Computed values

Within LDA, the (11-20) surface plane of γ-MoC (4.4 Å slab) is found to have a density of states within about 0.2 eV of the Fermi level of 0.694 states/eV per atom.